Simulation summary

r2SCAN run on Rh2Pt [P-3m1] finished: ε2^inter(3 eV) = 14, ε2^inter(5 eV) = 4.0
r2SCAN run on Mg10Zn3Ga3 [P-62m] finished: plasma frequency = 4.72 eV, root mean square (RMS) electron velocity on the Fermi surface = 6.92 ×10⁵ m/s, figure of merit ρ0λ = 16.2 ×10⁻¹⁶ Ω m², smallest principal plasma frequency = 4.59 eV, largest principal plasma frequency = 4.98 eV, product of resistivity and electron mean free path along the most favourable axis = 14.2 ×10⁻¹⁶ Ω m²
r2SCAN run on Ni-Au-Zn compound NiAu6Zn12 [#166] finished: shortest Ni–Zn distance = 2.47 Å, shortest Au–Zn distance = 2.61 Å
r2SCAN run on YPd [Pm-3m] finished: real permittivity ε′ at 633 nm = -6.8, Im(ε) at 633 nm = 9.4
r2SCAN run on calcium tin germanide (Ca4Sn5Ge2) [#10] finished: NN Ge–Ge separation = 2.51 Å, shortest Sn–Ge distance = 2.77 Å, NN Sn–Sn separation = 2.97 Å, shortest Ca–Ge distance = 3.17 Å
r2SCAN run on Zr-Cu-Ga compound Zr4CuGa [#97] finished: heat of formation = -0.31 eV per atom
r2SCAN run on CsZnGaF6 [Imma] finished: ΔE_hull = 0.0 meV per atom, cohesive energy per atom = 4.05 eV per atom, D_calc = 4.62 g/cc
r²SCAN+rVV10 shifted to the HSE06 gap run on Cs8Sb2Te [#71] finished: a-axis refractive index at 589 nm = 3.00, refractive index along the b axis at 589 nm = 2.85, refractive index along the c axis at 589 nm = 3.53
r²SCAN+rVV10 run on arsenolite (arsenic trioxide) finished: heat of formation = -1.29 eV per atom; vs expt.: formation enthalpy = -313.94 kcal/mol (octahedral crystals, 298 K)
r2SCAN run on yttrium iridium silicide (Y4Ir7Si6) [#229] finished: heat of formation = -1.09 eV per atom
r2SCAN run on palladium gold oxide (Pd3AuO6) [#65] finished: bulk elastic modulus = 186 GPa
r²SCAN with spin–orbit coupling run on Rh-Pt compound RhPt3 [#221] finished: μ_orb of Rh (spins ∥ a) = 0.054 μ_B, μ_orb of Pt (spins ∥ a) = 0.069 μ_B